Computed values

formula  symmetry  system  method  strain energy [meV per atom]  mean biaxial stress (tension positive) [GPa]
CdHg2Te3  Imm2  -2% biaxial strain in the (010) plane  PBEsol  5.894  -1.342